Simulation summary

crystal, space group, case, functional, remark, result, lab value
Ni3Co, I4/mmm, -, GAM, -, magnetic moment per atom 0.97 μB per atom, "Co0.25Ni0.75 (alloy, fcc, Fm-3m): saturation moment per atom = 0.876 μB (298 K)"
ordered In0.8Ga0.2P0.6Sb0.4, Imm2, -, PET-OMat-S (machine-learned potential), without LO-TO splitting, top zone-centre optical mode 295 1/cm, -
Sr2GeO4, Ama2, -, HSE06+BSE, -, n at 589 nm including e–h interaction 1.900, -
NiCuBa2O4, C2/m, "biaxial ε∥ = -3%, (001) plane", DFT-r2SCAN, -, largest on-site spin moment 0.560 μ_B; energy relative to the unstrained structure 18.87 meV per atom; average of the two in-plane principal stresses (tension taken as positive) -6.676 GPa, -
Fe3AlGe2, Cmmm, -, r2SCAN+rVV10, -, average volume per atom 14.4 Å^3/atom, -
ordered Sc0.5In0.25Al0.25N, R3m, -, DFT-HSE06, -, calculated bandgap energy 2.07 eV, -
ordered Ta0.75Nb0.25As, C2, -, r2SCAN+rVV10, doubtful: it includes the strain energy of another functional's geometry, formation energy per atom -0.68 eV atom⁻¹, -
2H-Ag, -, "[11-20], [0001] shear strain component = +1.5%", DFT (LDA), without LO-TO splitting, top zone-centre optical mode 182 1/cm, -
Zr2Zn, C2/m, -, DFT-PBEsol, -, average volume per atom 19.7 Å^3/atom, -
ordered TiTaSe0.75S0.25, I4mm, -, r2SCAN+D3(BJ), -, theoretical density 9.187 g/cm3; mean nearest-neighbor separation 2.597 Å; length of lattice vector a 4.706 Å; unit cell dimension c 19.33 Å; average nearest-neighbor distance around Se (CN = 5) 2.610 Å; average nearest-neighbor distance around S (CN = 5) 2.506 Å, -
ordered In0.25Al0.5Ga0.25As0.5Sb0.5, Pm, "biaxial ε∥ = +0.75%, (010) plane", GW (G0W0@r2SCAN), -, calculated minimum vertical band gap 0.817 eV, -
MoN, P63/mmc, "under biaxial strain of +2.4% in the (10-10) plane, other dimensions fixed", DFT-HSE06, -, minimum optical phonon frequency ω_min at the Γ point (imaginary modes negative) 103.9 1/cm, -